Computed values

We ran DFT (PBEsol) on Mg3HfZr5 [Cm] and found that its average bond length from Zr to its 12 closest atoms is 3.159 Å and its average bond length from Hf to its 12 closest atoms is 3.155 Å.
We ran DFT (PBEsol) on Hf3ZrPb8 [Cm] and found that its average bond length from Zr to its 12 closest atoms is 3.292 Å and its average bond length from Hf to its 12 closest atoms is 3.289 Å.
When ordered Hf0.5Zr0.5Ir2Ga [Cmmm] is calculated with DFT (r2SCAN), the average bond length from Zr to its 12 closest atoms is 2.827 Å.
We ran DFT (PBEsol) on HfZr3Pb8 [Cm] and found that its average bond length from Zr to its 12 closest atoms is 3.304 Å and its average bond length from Hf to its 12 closest atoms is 3.301 Å.
We ran DFT (r2SCAN) on ordered Hf1.75Zr0.25Al [Cm] and found that its average bond length from Zr to its 12 closest atoms is 3.084 Å and its average bond length from Hf to its 12 closest atoms is 3.092 Å.
We ran DFT (r2SCAN) on ZrTiZn10 [C2/m] and found that its average bond length from Zr to its 12 closest atoms is 2.827 Å and its average bond length from Ti to its 12 closest atoms is 2.777 Å.